First-principles data

Cu6TaNbTe8 (space group F-43m), (100) surface by r2SCAN => surface energy 0.40 J/m2
Ba2HgTaO6(210) slab (space group No. 225) by r2SCAN => work function 5.58 eV
AlRhO3 (space group No. 12) by HSE06 => computed band gap 3.38 eV
alpha-TiO (space group C2/m), (101) surface by r2SCAN => work function 2.73 eV [measured: TiO (phase not stated): work function 4.7 eV (photoemission spectroscopy)]
TiTaN2 (space group No. 194) by r2SCAN => spin polarisation of the current, negative for the minority spin 11 %, lowest plasma frequency of any direction 3.95 eV, highest plasma frequency of any direction 4.89 eV, resistivity times mean free path 10.8 10⁻¹⁶ Ω m², resistivity times mean free path, along the best axis 8.2 10⁻¹⁶ Ω m², resistivity times mean free path, along the worst axis 12.9 10⁻¹⁶ Ω m²
Rb5Ge2H4 (space group P-1) by r2SCAN, from the optical spectrum => plasma energy of the free electrons 2.13 eV
CrZrV2O6 (space group Ibca) by r2SCAN, at 300 K with vibrations => volume at 300 K with vibrations by r2SCAN 11.15 Å³ per atom
Be2ZnPo3 (space group No. 43) by r2SCAN => density 7.21 g/cm³, energy above competing phases 9 meV/atom, cohesive energy 2.78 eV/atom
SiO2 (space group P-4), (110) surface by PBEsol => ionization potential 6.59 eV [measured: SiO2 (amorphous): ionisation energy 9.4 eV]
TiBr2 (space group No. 194) by HSE06+D3 => computed least direct gap 1.75 eV, computed band gap with spin-orbit coupling 1.75 eV, density 4.83 g/cm³, energy above competing phases 88 meV/atom [measured: TiBr2 (CdI2 type, P-3m1): density 4.66 g/cm³ (X-ray diffraction)]
ScGaAl2O6 (space group No. 33) by r2SCAN => volume 10.1 Å³/atom
Ba2CuTeO6 (space group No. 36) by r2SCAN+U => magnetic moment 0.00 μB/atom